DFT results

According to RPBE on r2SCAN+rVV10 geometries, (0001)-oriented wurtzite ZnO between short-circuited (110)-oriented IrAl electrodes (8-cation-layer film, IrAl electrodes (CsCl structure) strained to the film's lattice, monodomain, sharp interfaces) (remark: the same calculation in HSE06 missed its lab check; the electrode is strained by up to 6.5%; an electrode reconstructed; a band edge is near the Fermi level in r2SCAN+rVV10, so carriers may spill into the film) has a conduction-band offset from the electrode Fermi level (P away from the interface) of -0.62 eV, an electron SBH at the interface on the head side of the polarization vector of -0.28 eV, an E_F − E_V at the interface that the polarisation points away from of 1.53 eV and a p-type Schottky barrier with polarisation pointing towards the interface of 1.19 eV.